First-principles data

Formula & Space group & Case & Functional & Density of states N(E) averaged over approximately E$_{F}$ ± 0.4 eV [states/eV per atom] \\
\hline
tetragonal CuGaTa$_{4}$ & P4/mcc & neutral Cu on the Ga site (Cu$_{Ga}$), 24-atom host supercell & hybrid DFT (HSE06) & 0.561 \\